Calculated properties

When a top Al atom (originally bonded to 5 F) carrying 2 C2H5 (the surface has 2 F fewer) on α-AlF$_{3}$(11$\bar{2}$0) (cell area 1.39 nm²) is calculated with r²SCAN+rVV10 (remark: a state may be metastable), the net Bader charge on the Al atom is 2.46 e, the Q$_{Bader}$(ligands, total) is -1.46 e, the outward atomic displacement of Al is 0.62 Å, the length of the shortest bond between Al and a surface atom is 1.82 Å and the number of remaining Al–surface bonds is 2.